DFT results

PBEsol predicts that Cu3Au-type Pt3Ni has a bulk modulus of 271 GPa.
PBE gives rutile vanadium dioxide (space group P42/mnm) a lattice constant a of 4.584 Å, a lattice constant c of 2.838 Å, a density of 4.619 g/cm³ and a mean distance to the nearest neighbour of 1.922 Å. Experiment gives it a = 4.54 Å (rutile, X-ray diffraction) and a density of 4.65 g/cm³ (tetragonal, theoretical density).
LDA predicts that TaNbO4 (space group Cmmm) (at 8 GPa) has a density of states within about 0.2 eV of the Fermi level of 0.460 states/eV per atom.
r²SCAN predicts that a 2D sheet of ZnH2O2 (remark: doubtful) has a hole mass (harmonic mean over directions) of 1.310 m_e.
PBE predicts that AlPO4 (space group P21) (+3% biaxial strain in the (010) plane) has an energy relative to the unstrained cell of 4.555 meV/atom and a mean in-plane stress, positive in tension of 1.593 GPa.
PBE predicts that ordered Ga0.2Al0.8As (space group R3m) (+1.2% isotropic strain within the (0001) plane) has a strain normal to the (0001) plane of -0.556 %.
rigid-ion Morse (force field) gives tetragonal zirconia (-4.5% biaxial strain parallel to (100), zero out-of-plane strain) (remark: doubtful) an energy relative to the unstrained cell of 116.0 meV/atom and a mean in-plane stress, positive in tension of -42.55 GPa.
MACE-MPA-0 (machine-learned potential) gives YAl3N4 (space group R-3m) a formation energy of -1.17 eV per atom.
PBEsol predicts that a sheet of MoW3S2Se6 (+2% biaxial strain in its plane) (remark: doubtful) has an electron affinity of 4.11 eV.
GFN1-xTB (tight binding) predicts that GeSi5N8 (space group I-4) has an electron effective mass of 1.13 electron masses.
RPBE predicts that InGaO3 (space group R3c) (remark: doubtful: it includes the strain energy of another functional's geometry) has a formation energy of -1.48 eV per atom.
r²SCAN gives CdSi2 (space group R-3m) a formation energy of 0.32 eV per atom.